DFT results

a (111)-oriented L12 Pd₃Mn surface (Pm3̄m, no. 221) (film thickness 6.7 Å) was studied in HISS, where its calculated energy band gap equals 0.0 eV.
the magnesium tin telluride Mg₂₅Sn₂Te₂₇ (Imm2, no. 44) (intermediate defect pair) was studied in HSE06 hybrid DFT, where its d_min(Sn–Sn) equals 6.489 angstrom.
Within r2SCAN meta-GGA, the Ta-Cd-Rh compound Ta₈CdRh₂₃ (P4/mmm, no. 123) is found to have a lattice parameter a of 7.791 angstrom and a cell parameter along the c axis of 7.687 angstrom.
A (100) slab of Nb-Cu compound NbCu₂ (I4/mmm, no. 139) (film thickness 6.8 Å) was studied in r2SCAN meta-GGA, where its mean nearest-neighbour distance equals 2.506 angstrom, its film thickness (nucleus to nucleus) equals 5.317 angstrom and its minimum nearest-neighbour distance equals 2.439 angstrom.
Mo2VReTe8 (Pmm2) was studied in rVV10, where its average DOS within approximately ±0.4 eV of the Fermi level equals 0.517 states/eV per atom, its DOS spin polarization near EF equals -5.11 % and its largest local spin magnetic moment μ_spin equals 0.531 μ_B.
The neutral point defect Vac_{Hf} (next to 3 S and 3 Se) in TiHf₂SSe₅ (P3m1, no. 156) (cell size N_atoms = 36) was studied in DFT-LDA (remark: doubtful: the cells may differ in a second way, such as a distortion that only some of them made, so their differences needn't come from the stated change), where its calculated occupied-unoccupied gap equals 0.067 eV.
the Pt-Cu-Ni compound PtCu₅Ni (P1, no. 1) was studied in HSE06 hybrid DFT, where its average DOS within approximately ±0.4 eV of the Fermi level equals 0.284 states/eV per atom.
Within r²SCAN+rVV10, a (110)-oriented elpasolite CrNaK₂F₆ surface (film thickness 11.7 Å) is found to have a VBM depth below vacuum of 5.3 eV.